DFT results

compound; system; functional; zero-point correction to E_a from the adsorbed state [eV]; ZPE(TS) − ZPE(separated reactants) [eV]; ZPE contribution to the adsorption energy of the precursor state before reaction [eV]; zero-point energy correction to the reaction energy from the separated reactants to the separated products [eV]
H-terminated Si(001)-(2×1) with nonrebonded SB steps; "reaction Si3H8(g) + H* → Si2H5* + SiH4(g) (exchange with a surface group; the molecule's Si atom gives one of its own H atoms to the leaving group, and takes the surface's) at a surface Si atom at a step's edge, 4.73 nm² cell"; r2SCAN+rVV10; -0.03; 0.00; 0.02; 0.00